| compound | space group | system | functional | remark | result |
|---|---|---|---|---|---|
| Al3Sc | Pm-3m, No. 221 | suspended 0.65 nm diameter [100]-oriented nanowire, periodic Al6Sc2 cell of 8 atoms, current parallel to the wire, at 300 K | RPBE on rescaled r2SCAN geometries | not checked against measurements | ballistic conductance 3.72 G₀; ballistic conductance per cross-sectional area 0.843 ×10¹⁵ S/m²; ratio to the bulk's ballistic conductance per area 1.47; ratio to the bulk's conductivity (at the same constant relaxation time) 0.730 |
| RhSi | P213, No. 198 | suspended 0.59 nm diameter [110]-oriented nanowire, periodic Rh7Si7 cell of 14 atoms, current parallel to the wire, at 300 K | PBEsol on rescaled r2SCAN geometries | not checked against measurements | ballistic conductance 1.63 G₀; ballistic conductance per cross-sectional area 0.466 ×10¹⁵ S/m²; ratio to the bulk's ballistic conductance per area 4.63; ratio to the bulk's conductivity (at the same constant relaxation time) 3.83 |
| Au | Fm-3m | free-standing 0.55 nm diameter [110] nanowire, 4 atoms per repeat, 300 K, current along the wire | PBEsol + non-self-consistent spin-orbit coupling on rescaled r2SCAN geometries | not checked against measurements | ballistic conductance 3.00 G₀; ballistic conductance per cross-sectional area 0.986 ×10¹⁵ S/m²; ratio to the bulk's ballistic conductance per area 1.08; ratio to the bulk's conductivity (at the same constant relaxation time) 1.04 |
| MoP | P-6m2, No. 187 | suspended 0.58 nm diameter [2-1-10]-oriented nanowire, periodic Mo3P3 cell of 6 atoms, current parallel to the wire, at 300 K | PBEsol + non-self-consistent spin-orbit coupling on rescaled r2SCAN geometries | not checked against measurements; functionals differ widely on its moments; its moments gain little, and may vanish with more k-points | ballistic conductance 3.89 G₀; ballistic conductance per cross-sectional area 1.14 ×10¹⁵ S/m²; ratio to the bulk's ballistic conductance per area 1.82; ratio to the bulk's conductivity (at the same constant relaxation time) 1.40 |
| Os | P63/mmc, No. 194 | suspended 0.95 nm diameter [10-10]-oriented nanowire, periodic cell of 24 atoms, current parallel to the wire, at 300 K | PBEsol + non-self-consistent spin-orbit coupling on rescaled r2SCAN geometries | not checked against measurements; functionals differ widely on its moments; run without spin, though it may be magnetic | ballistic conductance 5.28 G₀; ballistic conductance per cross-sectional area 0.580 ×10¹⁵ S/m²; ratio to the bulk's ballistic conductance per area 0.531; ratio to the bulk's conductivity (at the same constant relaxation time) 0.111 |
| PtAl | P213, No. 198 | suspended 1.58 nm diameter [100]-oriented nanowire, periodic Al33Pt33 cell of 66 atoms, current parallel to the wire, at 300 K | DFT (r2SCAN) | not checked against measurements; the k-mesh may miscount a channel | ballistic conductance (Fermi level shifted by -0.2 eV) 4.20 G₀; ballistic conductance (Fermi level shifted by -0.1 eV) 4.33 G₀; ballistic conductance (Fermi level shifted by +0.1 eV) 3.21 G₀; ballistic conductance (Fermi level shifted by +0.2 eV) 4.10 G₀ |
| TiSi | Pnma, No. 62 | suspended 0.55 nm diameter [001]-oriented nanowire, periodic Ti4Si4 cell of 8 atoms, current parallel to the wire, at 300 K | DFT (r2SCAN) | not checked against measurements; magnetic here, unlike the bulk, perhaps spuriously; very sensitive to the Fermi level | ballistic conductance 1.48 G₀; ballistic conductance per cross-sectional area 0.484 ×10¹⁵ S/m²; ratio to the bulk's ballistic conductance per area 2.09; ratio to the bulk's conductivity (at the same constant relaxation time) 1.54; share of the ballistic conductance in the majority spin channel 100 % |
| NiSi | Pnma | free-standing 1 nm diameter [010] nanowire, 22 atoms per repeat, as Ni11Si11, 300 K, current along the wire | PBEsol on rescaled r2SCAN geometries | not checked against measurements | ballistic conductance 6.02 G₀; ballistic conductance per cross-sectional area 0.598 ×10¹⁵ S/m²; ratio to the bulk's ballistic conductance per area 1.04; ratio to the bulk's conductivity (at the same constant relaxation time) 0.495 |